First-principles data

When an Au–F defect pair (Au_{Si}–F_{i}) in silicon-I (charge 0, spin 1, about Cs symmetry, nucleus: Si with 4 Si at 2.36 Å, 3.71 Å from the atom with the most spin, mean of 4 alike) is calculated with DFT-HSE06 (remark: the ground state is unsure; the isotropic part lacks core polarization), the eigenvalue of A(²⁹Si) closest to zero is -7.25 MHz, the ²⁹Si hyperfine parameter A2 (principal values ordered by magnitude) is -7.54 MHz and the ²⁹Si principal hyperfine coupling constant of largest magnitude is -11.7 MHz. When a N–O defect pair (N_{C}–O_{C}) in 4H-silicon carbide (space group #186) (4H polytype, charge 0, spin 1/2, on the hexagonal site of C and the quasi-cubic site of C, about Cs symmetry, nucleus: Si with 2 C at 1.87 Å and 1 Si at 2.47 Å, with the most spin) is calculated with DFT-HSE06 (remark: this charge is never the stable one; the isotropic part lacks core polarization), the eigenvalue of A(²⁹Si) closest to zero is -620 MHz, the ²⁹Si hyperfine parameter A2 (principal values ordered by magnitude) is -621 MHz and the ²⁹Si principal hyperfine coupling constant of largest magnitude is -798 MHz. When Fe in an interstitial position (Fe_{i}) in alpha-quartz silicon dioxide (space group #154) (charge +2, spin 2, about C1 symmetry, nucleus: Si with 4 O at 1.58 to 1.67 Å, 2.85 Å from the atom with the most spin, mean of 2 alike) is calculated with DFT-HSE06 (remark: the isotropic part lacks core polarization), the eigenvalue of A(²⁹Si) closest to zero is -0.01 MHz, the ²⁹Si hyperfine parameter A2 (principal values ordered by magnitude) is 0.20 MHz and the ²⁹Si principal hyperfine coupling constant of largest magnitude is -1.89 MHz.